{"formula": "NO/CoAl(110) with mixed Al/Co termination", "xc": "rev-vdW-DF2", "remark": "this method missed its lab check on binding energies", "harmonic Gibbs free energy of adsorption at 10 Pa and 200 °C [eV]": -1.50, "harmonic Gibbs free energy of adsorption at 10 Pa and 300 °C [eV]": -1.25, "harmonic Gibbs free energy of adsorption at 10 Pa and 400 °C [eV]": -1.01}
{"formula": "HN(CH3)2 adsorbed on Si-terminated CoSi2(111)", "xc": "r2SCAN+rVV10//rev-vdW-DF2", "remark": "the same calculation in rev-vdW-DF2 missed its lab check on binding energies", "harmonic Gibbs free energy of adsorption at 10 Pa and 200 °C [eV]": -0.13, "harmonic Gibbs free energy of adsorption at 10 Pa and 300 °C [eV]": 0.13, "harmonic Gibbs free energy of adsorption at 10 Pa and 400 °C [eV]": 0.38}